DFT results

Within PBEsol at r2SCAN's lattice, an oxygen–sulfur defect pair (O_{i}–S_{Si}) in Si (charge 0, Cs symmetry) is found to have an average O–Si bond length (2 bonds of the defect O, 64-site supercell, single k-point) of 1.680 Å and an average S–Si bond length (2 bonds of the defect S, 64-site supercell, single k-point) of 2.238 Å.
Within r²SCAN, a vacancy–oxygen defect pair (V_{N}–O_{N}) in beta-Si3N4 (charge -1, Cs symmetry) is found to have a ⟨d(O–Si)⟩ over 2 Si neighbors of the defect O of 1.648 Å and a net integrated spin magnetization of 1 μ_B.